First-principles data

r2SCAN+SOC gives a (101)-oriented Cu₂SiSe₄ surface (I4̄2m, no. 121) (18.9 Å thick film) (remark: doubtful: it includes the strain energy of another functional's geometry) a surface energy per unit area of 0.31 J/m2.

DFT-LDA gives a (110)-oriented Pt₃Fe₂Mo surface (P4/mmm, no. 123) (5.7 Å thick film) a work function Φ of 4.96 eV.

GGA-PBEsol gives nitrogen at the carbon position (N_{C}) (next to 3 Ta and 3 Ti) in AlTaTi₂C₂ (P3̄m1, no. 164) (sublattice concentration 1/16) a N(E) within ~0.4 eV of E_F of 0.336 states/eV per atom.

HSE06 hybrid DFT predicts that neutral interstitial tin (Snᵢ) in ordered Sn₀.₂₅Ge₀.₇₅ (R3m, no. 160) (32-site supercell) has a N(E) within ~0.4 eV of E_F of 0.118 states/eV per atom.